Calculated properties

With HSE06-D3(BJ)//r2SCAN+rVV10, we obtain for the reaction O-ZrI3* + H2O → O-ZrI2(OH)* + HI (co-reactant's ligand exchange; following O-H* + ZrI4 → O-ZrI3* + HI; the grafted Zr is bonded to one O and one OH of the surface) on α-cristobalite SiO2(101) with a single-silanol density of 4.9 nm⁻² (lateral cell size 1.63 nm²) a calculated thin-slab band gap including surface states before the reaction of 3.68 eV, an E_HOMO − E_vac of the slab before the reaction step of -7.29 eV, an energy of the slab's lowest unoccupied state relative to the vacuum level before reaction of -3.61 eV, a calculated thin-slab band gap including surface states at the transition state of 3.79 eV, a calculated thin-slab band gap including surface states after the reaction and removal of any gaseous product of 4.12 eV and a top of the slab's occupied states referenced to vacuum after the step once any gaseous product has left of -7.29 eV.

With HSE, we obtain for B on C's site next to B on Si's site in 3C-SiC (space group F-43m) (3C polytype, charge +1, spin 1/2, about Cs symmetry, nucleus: B with 3 Si at 1.93 to 1.99 Å, part of the defect and with the most spin) (remark: probably depends on the cell's size; in a test radical the isotropic part was over 25% off the all-electron value) a ¹¹B Fermi contact term A_iso of 0.86 MHz and a dipolar hyperfine coupling T of ¹¹B (A∥ = a_iso + 2T) of 21.8 MHz.

Calculations on Ge on the In site in Al3InP4 (space group P-43m, cubic) (alloy with ordered site occupancies) with DD-RSH-CAM (remark: a further charge may be stable; this method missed its lab check) yield a highest thermodynamically stable charge state of 1 e and a lower limit of the stable charge states of 0.00 e.

Calculations on the band of the bend of OH bonded to two Zn (mixed with the bend of OH bonded to Ga; the higher in wavenumber of 2 such; one mode per cell) at the reacting site before the step O-H* + O-AlMe2* → (O)2AlMe* + CH4 (earlier: AlMe3 monomer binds at O-H and loses Me as CH4) on a-InGaZnO4 terminated by OH at an areal density of 6.9 nm⁻² (A_cell = 1.2 nm²) with GGA-PBEsol (remark: not checked against measurements; one small patch, and a learned potential made the glass) yield an infrared intensity per cell for polarization perpendicular to the surface of 0.0 km/mol.

Calculations on H on the N site in zinc-blende boron nitride (charge q = 0, with off-site relaxation of H, n_def = 1×10²⁰ cm⁻³) with PBEsol (partly with r2SCAN force constants) + T-matrix and Boltzmann transport (remark: the same calculation in r2SCAN missed its lab check; from a small supercell, whose images affect the defect strongly; rough, as a distortion around the defect is nearly unstable) yield a phonon thermal conductivity k_ph at 300 K for a Casimir length of 20 nm of 51.6 W m-1 K-1, a phonon thermal conductivity k_ph at 300 K for a Casimir length of 100 nm of 109 W m-1 K-1 and a phonon thermal conductivity k_ph at 300 K for a Casimir length of 1000 nm of 171 W m-1 K-1.

Calculations on the reactant-side complex (gas-phase oxidative addition, RhCl(CO) + HBr → RhHBrCl(CO)) (2S+1 = 3) with PBE0-D3(BJ)//ωB97X-D3(BJ) (remark: not checked against measurements) yield a H − H(separated reactants) at 298 K of -48.8 kJ mol⁻¹.

With DD-r2SCAN, we obtain for La on the Hf site in zircon-type hafnium(IV) silicate (total spin moment of 2 μB in the +1 charge state and 1 μB in the 0 charge state) a mass-weighted atomic displacement between the relaxed +1 and 0 charge states of 3.79 amu^½ Å and a largest shift in atomic position between the relaxed +1 and 0 charge states of 0.40 Å.

With r²SCAN, we obtain for N substituting for O near the a-Al2O3/a-In3GaZn2O8 interface (at a depth of 0.2 Å in amorphous Al2O3 from interface 1, 3-fold coordinated by Al) (remark: one site in one model; not converged with the cell's size; the same calculation in HSE06 missed its lab check) a U_eff = E(q+1) + E(q−1) − 2E(q) at q = +1 of 0.07 eV.

Calculations on a C atom (in C4F4; bonded to F and 2 C; C-F 1.35 Å, C-C 1.35 to 1.45 Å) of reacted hexafluorobutadiene (split into 2 × F (on Al) and C4F4 (on Al)) on bare (111)-oriented aluminum surface (coverage 0.91 × 10¹⁴ cm⁻²) with r2SCAN ΔSCF on r2SCAN+rVV10 geometries (remark: its lab check passed, but had no case like this; other products may be lower) yield a C 1s BE (vs. E_F, one-point calibration to experiment) of 286.22 eV.

Calculations on Ca migration by the vacancy mechanism in W (space group Pm-3n) (on W's site, paired with a vacancy of W) with PBEsol on r2SCAN geometries (remark: the same calculation in r2SCAN missed its lab check on differences between solutes) yield an activation energy for diffusion including vacancy formation, thermal equilibrium vacancies of 5.78 eV and an activation energy of diffusion at a fixed vacancy concentration of 2.03 eV.

Calculations on O on the N site neighboring Li on the Ga site in gallium mononitride (charge +1, spin 1, about C1 symmetry, nucleus: Ga with 4 N at 1.93 to 1.95 Å, 1.95 Å from the atom with the most spin, the 3rd highest in isotropic coupling's size of 3 such) with HSE yield a C_Q(⁶⁹Ga) of 13.6 MHz, a quadrupolar asymmetry parameter η_Q of 0.06, a net unpaired spin inside the atomic Voronoi polyhedron of -0.004 electrons, a s-projected spin magnetization within the atom's PAW sphere of -0.006 electrons, a p-orbital spin population in the atom's PAW sphere of -0.009 electrons and an integrated d spin density inside the atomic PAW sphere of 0.010 electrons.

Calculations on an antiparallel ZnBr2 bilayer built from CdI2-type layers, AbC AcB stacked (stacking sequence read from the bottom up, capital letters denote anions) with HSE06 on r2SCAN+rVV10 geometries (remark: not checked against measurements) yield a site-averaged interlayer electrostatic potential difference φ_upper − φ_lower of 1.7 mV.

Calculations on a Pt interstitial defect in titanium monosilicide (space group Pnma, orthorhombic) with PBEsol on r2SCAN geometries (remark: not checked against measurements; it pushes an atom of Si off its site) yield a heat of solution of Pt from bulk platinum of 2.92 eV.

With binary-encounter-Bethe (BEB) theory on G0W0 levels//ωB97X-D3(BJ), we obtain for gaseous SeMe(OtBu) (name: (tert-butoxo)(methyl)selenium) (remark: not checked against measurements) a total electron ionization cross section at 10 eV of 0.424 Å², a total electron ionization cross section at 12 eV of 1.17 Å², a total electron ionization cross section at 15 eV of 3.20 Å², a total electron ionization cross section at 20 eV of 7.93 Å², a total electron ionization cross section at 30 eV of 14.7 Å² and a total electron ionization cross section at 50 eV of 20.1 Å².

Calculations on the reaction Zr(CH3O)(MeCp)* → Zr(MeCp)* + CH3O* on Al-terminated D023-ZrAl3(110) with optB88-vdW//rev-vdW-DF2 (remark: the same calculation in rev-vdW-DF2 missed its lab check) yield a forward activation barrier from the adsorbed reactant of 0.83 eV.

With r2SCAN+rVV10, we obtain for bare SrO-terminated tetragonal SrTiO3(001) after adsorption of 0.8 HCl per nm² (A = 1.21 nm² per surface cell) (remark: from a provisional projection) a mean Cl-Sr ICOHP for added Cl bonded to 2 Sr of -0.90 eV and a mean Cl-Sr bond order (ICOBI) for added Cl bonded to 2 Sr of 0.14.

With HSE, we obtain for Ir on Zr's site in monoclinic ZrO2 (space group P21/c) (charge -2, spin 1/2, about C1 symmetry, nucleus: Zr with 7 O at 2.05 to 2.22 Å, 3.58 Å from the atom with the most spin) (remark: hardly checked against measurements for such a metal; this charge is never the stable one; the isotropic part is numerically unsure by about 3 MHz; the isotropic part lacks core polarization) a smallest-magnitude principal value of the ⁹¹Zr hyperfine tensor of -4.02 MHz, a ⁹¹Zr hyperfine interaction tensor eigenvalue of second-largest magnitude of -4.11 MHz and a largest-magnitude principal value of the ⁹¹Zr hyperfine tensor of -6.48 MHz.

With r2SCAN on PBEsol geometries, we obtain for randomly placed In atoms on Ru sites in Ru (space group P63/mmc) (3.1 per 100 lattice sites) a N(E_F) of 0.79 states/(eV atom).

Calculations on an ordered monolayer of the amine C8H19N (R-NH2 → RNH2*, R = octyl) on β-Mo2N, clean (001) surface with r2SCAN+rVV10 on rev-vdW-DF2 geometries (remark: this kind of calculation missed its lab check; r2SCAN+rVV10's magnetism here may be an artefact) yield a molecular surface concentration (3.69 or 5.54, whichever has the lower energy per molecule) of 3.69 molecules/nm².

With HSE06-D3(BJ)//r2SCAN+rVV10, we obtain for the reaction Hf(OH)4* → Hf vacancy + Hf(OH)4(g) at a top Hf atom (originally bonded to 4 O and 3 Cl) on chlorinated m-HfO2(-111) with 9.2 Cl/nm² (A = 1.31 nm² per surface cell) (remark: not checked against measurements; a state may be metastable; includes the strain of a crowded layer; may include a rearrangement of the surface) an energy to desorb the etch product of 4.28 eV.

With PW6B95-D3(BJ)//ωB97X-D3(BJ), we obtain for the gas-phase abstraction SiCl(CH3)3 + F → SiCl(CH2)(CH3)2 + HF an enthalpy change of the reaction at 298 K of -134.9 kJ mol⁻¹.

Calculations on a wurtzite Al0.67Sc0.33N(0001) capacitor with short-circuited Mo(110) electrodes (8 cation planes thick, ordered alloy with zigzag chains of the rarer cation, bcc Mo strained to fit the film, abrupt single-domain model, with Nb in place of the metal of the electrode's first plane at its top interface, polarized away from the top interface, planes counted from the interface that the polarization points away from) with r2SCAN+rVV10 (remark: not checked against measurements) yield a mean QTAIM charge of the cations in cation plane 7 of 2.22 e and a mean QTAIM charge of the cations in cation plane 8 of 2.03 e.

With r²SCAN, we obtain for V_O with added S near the a-La2O3/a-SiO2 interface (a-La2O3 side of interface 1, d = 0.5 Å) (remark: one site in one model; not checked against measurements) a passivation energy E_pass (orthorhombic S8 reference, negative = exothermic) at midgap Fermi level of amorphous La2O3 of -2.45 eV and an E_pass for H2S passivation with H2 evolution, negative if exothermic, E_F = midgap of amorphous La2O3 of -2.17 eV.

Calculations on intact adsorbed aniline on non-crystalline Si3N4 with 4.3 F and 4.3 NH terminations per nm² (coverage 0.86 × 10¹⁴ cm⁻²) with r2SCAN on r2SCAN+rVV10 geometries (remark: one small patch, and a learned potential made the glass; the surface is metastable, as it has a lower form) yield a vacuum level (VL) shift due to the adsorbate, referenced to the adsorbate-free surface of -0.63 eV.